Simulation summary

When Ag3 Ca1 Ge1 (space group P4mm) is calculated with PET-OMat-S (machine-learned potential), the lowest optical phonon at the zone centre (negative if imaginary) is 70.88 cm⁻¹. When AlW3 (space group P4/mmm) is calculated with PET-MAD-S 1.6 (machine-learned potential), the lowest optical phonon at the zone centre (negative if imaginary) is 86.54 cm⁻¹. When Rh1 Sn2 (space group Fm-3m) (biaxial ε$_{∥}$ = +2%, (001) plane) is calculated with hybrid DFT (HSE06), the lowest optical phonon at the zone centre (negative if imaginary) is 129.4 cm⁻¹. When orthorhombic LaYO$_{3}$ (biaxial ε$_{∥}$ = +1.2%, (001) plane) is calculated with DFT (r2SCAN), the lowest optical phonon at the zone centre (negative if imaginary) is 71.45 cm⁻¹, the mean electronic relative permittivity is 4.237 and the long-wavelength refractive index (mean over directions) is 2.058. When Cl1 H1 S1 Zr1 (space group R3m) (uniaxial strain ε = +2.4% along [1-100]) is calculated with r2SCAN+D3(BJ), the lowest optical phonon at the zone centre (negative if imaginary) is 178.3 cm⁻¹. When Al1 Cd1 N1 O1 (space group Pmc2$_{1}$) is calculated with r2SCAN+D3(BJ)-ATM, the lowest optical phonon at the zone centre (negative if imaginary) is 70.53 cm⁻¹, the mean electronic relative permittivity is 4.723 and the long-wavelength refractive index (mean over directions) is 2.173. We ran DFT-PBEsol on CaIrSn (space group P4/nmm) (+3% biaxial strain in the (001) plane) and found that its lowest optical phonon at the zone centre (negative if imaginary) is 75.79 cm⁻¹. When O4 Te1 Zn1 (space group P2/c) (at 8 GPa) is calculated with hybrid DFT (HSE06), the lowest optical phonon at the zone centre (negative if imaginary) is 131.0 cm⁻¹.